Calculations on C19H13Br2N3O2 (C2/c, #15) with r2SCAN+rVV10 yield an electron m* at 2° relative to the c axis of 3.7 mₑ.
With DFT (r2SCAN), we obtain for FO3SeTm (P21/c, #14) an electron eff. mass (9° off the (100) normal) of 1.0 mₑ, a b-axis electron effective mass of 1.7 mₑ and an electron m* at 9° relative to the c axis of 3.5 mₑ.